Computed values

LDA predicts that cubic PuRu [Pm-3m] has a magnetization M of 2.18 Bohr magnetons per atom.
r2SCAN gives LaY3Sb3Bi [Immm] a ΔE_f of -1.36 eV atom⁻¹.
PET-OMat-S (machine-learned potential) gives a Ge-on-Al substitution (Ge_Al) (site 2 of 4) in trigonal Al4GaIn3P8 [P3m1] (1 of 12 replaced) an energy of substitution of 1.57 eV.
r2SCANh gives P substituting for N in In3Ga3N2As4 [Cm] (1 in 6) (remark: doubtful) a calculated E_LUMO − E_HOMO of 0.140 eV.
PBEsol predicts that YAuBi2 [P4/nmm] has a compression modulus of 71 GPa.
r2SCAN+D4 gives a neutral In vacancy in CaCu2In [Pmma] (32-atom cell) a DOS near E_F (about ±0.4 eV) of 0.412 states/eV per atom.
r2SCAN predicts that orthorhombic Cd2CsRb3Sn2Te8 [P222] has a ΔE_f of -0.81 eV atom⁻¹.
PBEsol gives a neutral Mo monovacancy (V_Mo) in tetragonal MoNbO4 [I-4m2] (30-site supercell) a DOS near E_F (about ±0.4 eV) of 0.358 states/eV per atom.
r2SCAN gives the (110) surface of cubic AlNiPdTi [F-43m] (film thickness 12.8 Å) a calculated energy gap of 0.00 eV.
LDA gives tetragonal Co4PdPt3 [P4/mmm] a DOS near E_F (about ±0.4 eV) of 1.254 states/eV per atom, a spin polarization near the Fermi level of -54.28 % and a largest atomic spin magnetic moment of 1.806 Bohr magnetons.
r2SCAN+D3(BJ) predicts that Cl substituting for Se in Hf2TaS4Se2 [P-1] (1 in 8) has a DOS near E_F (about ±0.4 eV) of 0.285 states/eV per atom.
RS-DDH predicts that a neutral native B interstitial (B_i) in rhombohedral Al3B2P5 [R3m] (30-site supercell) has a calculated E_LUMO − E_HOMO of 0.000 eV.
HISS gives a Lu substitutional (Lu_Cr) (14-fold site) in cubic Cr [Pm-3n] (x_Lu = 12.5%) a DOS near E_F (about ±0.4 eV) of 0.631 states/eV per atom.
PBEsol gives tetragonal GeIr2LaP [P4/nmm] a C33 of 272.4 GPa, a C44 of 94.24 GPa, a Voigt-Reuss-Hill Poisson ratio ν_VRH of 0.321, a polycrystalline P-wave velocity of 4.847 km s⁻¹, a transverse wave speed c_T in a polycrystalline solid of 2.489 km s⁻¹ and a Debye temperature from elastic constants of 320.9 K.
optB86b-vdW gives a two-dimensional (2D) nanosheet of monoclinic HfSbTe4 [C2/m] (1-layer slab) a WF of 5.38 eV.
HSE06 gives monoclinic As2K [C2/m] a volume of 29.5 Å³/atom.
PBEsol gives N substituting for O (site 3 of 3) in Gd2Ge2O7 [C2/m] (1 in 21) an energy of substitution of 5.05 eV.
r2SCAN gives monoclinic Al9MoNbTa [Cm] a lattice constant a of 9.258 Å, a unit cell dimension b of 3.874 Å and a lattice constant c of 11.32 Å.
PET-OMat-S (machine-learned potential) gives the (100) surface of tetragonal MoNiP2Sr [I-4m2] (film thickness 7.8 Å) a surface energy γ of 1.28 J m-2.
r2SCAN predicts that a Zn-on-Pt substitution (Zn_Pt) (5-fold site) in orthorhombic CaGaPt2Si [Cmme] (1 of 12 replaced) (remark: doubtful: the cells may differ in a second way, such as a distortion that only some of them made, so their differences needn't come from the stated change) has a DOS near E_F (about ±0.4 eV) of 0.398 states/eV per atom.
PBEsol gives rhombohedral Ba6MoO12W [R-3] a ΔE_f of -2.71 eV atom⁻¹.
LDA predicts that Sn substituting for Ta in M'-YTaO4 [P2/c] (1 in 4) has a total magnetic moment per cell of 1 Bohr magnetons and a largest atomic spin magnetic moment of 0.260 Bohr magnetons.
PBEsol predicts that the (100) surface of monoclinic RuTa5 [C2/m] (film thickness 4.8 Å) has a WF of 3.79 eV.
In experiments on GaN (2H, P63mc), the band gap is 3.39 eV (300 K). r2SCAN50 gives GaN [P42/mnm] a calculated largest eigenvalue gap in the neighborhood of the Fermi level of 6.100 eV and a calculated E_LUMO − E_HOMO of 6.100 eV.
r2SCAN gives the (100) surface of Y2HfRh2 [P4/mbm] (6.9 Å film) a WF of 3.32 eV.
PBEsol predicts that a Sb-on-Ca substitution (Sb_Ca) in orthorhombic CaO5V2 [Pmmn] (1 of 4 replaced) has a lattice constant a of 3.575 Å, a unit cell dimension b of 11.27 Å, a lattice constant c of 4.857 Å, a doped-site bond distance d_avg, averaged over the 8 nearest neighbours of 2.442 Å and a relative change in volume per atom of -0.014 %.
r2SCAN0 predicts that a neutral Gd monovacancy (v_Gd) (site 2 of 2) in triclinic Gd2O7V2 [P-1] (44-site supercell) (remark: not the ground state; doubtful) has a calculated largest eigenvalue gap in the neighborhood of the Fermi level of 2.659 eV.
TPSS predicts that a neutral Al vacancy (site 2 of 2) in ZnAl4O7 [C2/c] (48-atom cell) (remark: doubtful) has a total magnetic moment per cell of 1 Bohr magnetons and a largest atomic spin magnetic moment of 0.630 Bohr magnetons.
LDA predicts that monoclinic Al5As4Ga3P4 [Cm] (remark: doubtful: it includes the strain energy of another functional's geometry) has a mixing energy relative to Ga2PAs and Al2PAs in the P21/m structure of -8.264 meV atom⁻¹.
r2SCAN gives the (11-20) surface of trigonal Al6Cu3Ir [P3m1] (film thickness 6.2 Å) a surface energy γ of 1.45 J m-2.
MACE-MPA-0 (machine-learned potential) gives a neutral native Ni interstitial (Ni_i) in tetragonal Co5NiSe8 [I-4m2] (vs. pure elements, 28 atoms/cell) an energy of formation of 0.67 eV.
r2SCAN+rVV10 gives a sheet of GeBi2S2Te2 [R3m] (2 layers) a cleavage energy of 0.47 J m-2.